Calculated properties

According to DFT (r2SCAN), CaPd4In2Al (space group R-3m) has an interband ε2 (3 eV) of 7.0 and an interband ε2 (5 eV) of 5.2.
According to DFT (r2SCAN), AgTi₃S₆ (space group P-31c, no. 163) has an interband ε2 (0.5 eV) of 2.3, an interband ε2 (0.75 eV) of 1.5, an interband ε2 (1 eV) of 5.8, an interband ε2 (1.25 eV) of 9.4, an interband ε2 (1.5 eV) of 11 and an interband ε2 (2 eV) of 7.0.
According to DFT (r2SCAN), Zn₂Ga₅Al₂ (space group P-1, no. 2) has an interband ε2 (3 eV) of 10 and an interband ε2 (5 eV) of 2.0.
At the DFT (r2SCAN) level, Sc₃PdPtIn₃ (space group P-6, no. 174) shows an interband ε2 (3 eV) of 13 and an interband ε2 (5 eV) of 8.3.
At the r2SCAN+rVV10 level, La₂Pd₂Bi (space group P4/mbm, no. 127) shows an interband ε2 (3 eV) of 15 and an interband ε2 (5 eV) of 7.5.
According to DFT (r2SCAN), Au₅Ga₂Ge₂ (space group C2/m, no. 12) has an interband ε2 (3 eV) of 9.5 and an interband ε2 (5 eV) of 5.0.
At the DFT (r2SCAN) level, MgTi₅Rh₆ (space group Immm, no. 71) shows an interband ε2 (3 eV) of 23 and an interband ε2 (5 eV) of 12.
At the DFT (r2SCAN) level, Sr₂TlSi₂ (space group Cmmm, no. 65) shows an interband ε2 (0.5 eV) of 11, an interband ε2 (0.75 eV) of 13, an interband ε2 (1 eV) of 15, an interband ε2 (1.25 eV) of 9.0, an interband ε2 (1.5 eV) of 12 and an interband ε2 (2 eV) of 10.
At the DFT (r2SCAN) level, RhPd₂Zn₃Ga₃ (space group P-62m, no. 189) shows an interband ε2 (3 eV) of 13 and an interband ε2 (5 eV) of 8.7.
At the r2SCAN+rVV10 level, Sr₂Bi₃ (space group Immm, no. 71) shows an interband ε2 (3 eV) of 13 and an interband ε2 (5 eV) of 6.9.
According to DFT (r2SCAN), Sc₅ZrN₆ (space group C2/m, no. 12) has an interband ε2 (0.5 eV) of 0.67, an interband ε2 (0.75 eV) of 0.20, an interband ε2 (1 eV) of 0.10, an interband ε2 (1.25 eV) of 0.05, an interband ε2 (1.5 eV) of 0.03 and an interband ε2 (2 eV) of 0.02.
According to r2SCAN+rVV10, Ca4Ni3Bi8 (space group P-4m2) has an interband ε2 (0.5 eV) of 80, an interband ε2 (0.75 eV) of 45, an interband ε2 (1 eV) of 24, an interband ε2 (1.25 eV) of 17, an interband ε2 (1.5 eV) of 11 and an interband ε2 (2 eV) of 7.3.
According to DFT (r2SCAN), Y₃Pd₇Ge₄ (space group C2/m, no. 12) has an interband ε2 (3 eV) of 11 and an interband ε2 (5 eV) of 6.0.
At the DFT (r2SCAN) level, Ni₃In₂Se₂ shandite shows an interband ε2 (0.5 eV) of 42, an interband ε2 (0.75 eV) of 23, an interband ε2 (1 eV) of 14, an interband ε2 (1.25 eV) of 11, an interband ε2 (1.5 eV) of 11 and an interband ε2 (2 eV) of 14.
According to DFT (r2SCAN), Cu₂TiS₄ (space group Imma, no. 74) has an interband ε2 (3 eV) of 5.8 and an interband ε2 (5 eV) of 4.8.
At the DFT (r2SCAN) level, Sc₃Ru (space group Pnma, no. 62) shows an interband ε2 (0.5 eV) of 70, an interband ε2 (0.75 eV) of 53, an interband ε2 (1 eV) of 36, an interband ε2 (1.25 eV) of 26, an interband ε2 (1.5 eV) of 24 and an interband ε2 (2 eV) of 18.